First-principles data

MACE-MPA-0 (machine-learned potential) predicts that Cu2HgIn2S5 [Cm] has a bulk modulus of 58 GPa.